DFT results

- Na2NpF8 (space group I4/mmm): r²SCAN Np local moment 0.94 Bohr magnetons
- CsCuRhBr$_6$ (space group C2, #5): r2SCAN+rVV10 Cu local moment 0.52 Bohr magnetons, Rh local moment 0.03 Bohr magnetons
- C$_{26}$H$_{28}$CoN$_2$O$_{10}$ (space group P-1, #2): r2SCAN+rVV10 N local moment 0.03 Bohr magnetons, Co local moment 2.61 Bohr magnetons
- ScHf$_4$In (space group Cmmm, #65): r²SCAN Sc local moment 0.15 Bohr magnetons
- Na2Cr2SbS6 (space group C2/m): r²SCAN Cr local moment 2.68 Bohr magnetons, Sb local moment -0.09 Bohr magnetons
- CsCd$_2$NpBr$_8$ (space group P-3, #147): r2SCAN+rVV10 Np local moment 3.76 Bohr magnetons
- C$_7$H$_7$Cl$_2$CuN$_7$ (space group P-1, #2): r2SCAN+rVV10 Cu local moment 0.60 Bohr magnetons
- Nb$_2$V$_3$As$_2$ (space group C2/m, #12): r²SCAN Nb local moment -0.04 Bohr magnetons
- Sr3Ce2PuN6 (space group C2/m): r²SCAN Ce local moment 0.08 Bohr magnetons, Pu local moment 3.65 Bohr magnetons
- Sr$_3$La$_2$CoFe$_4$O$_{15}$ (space group R-3m, #166): r2SCAN+U Co local moment 1.86 Bohr magnetons
- EuGa$_3$(BO$_3$)$_4$ (space group C2, #5): r²SCAN Eu local moment 5.99 Bohr magnetons
- Cs$_5$PaF$_9$ (space group Cmc2$_1$, #36): r²SCAN Pa local moment 0.82 Bohr magnetons
- Fe$_6$CoRh (space group P4/mmm, #123): r²SCAN Co local moment 1.97 Bohr magnetons, Rh local moment 0.94 Bohr magnetons
- Ti$_2$NbNi$_2$ (space group P4/mbm, #127): r²SCAN Ti local moment 0.05 Bohr magnetons, Nb local moment 0.31 Bohr magnetons, Ni local moment 0.13 Bohr magnetons
- monoclinic Sr2GaWO6 (space group No. 14): r2SCAN+U W local moment 0.43 Bohr magnetons
- NiCoCm2O6 (space group R-3): r2SCAN+U Ni local moment 1.55 Bohr magnetons, Co local moment 1.40 Bohr magnetons